r2SCAN meta-GGA run on rhombohedral Hf3FeCo8 (R3m, no. 160) finished: states at the Fermi level = 0.65 per eV per atom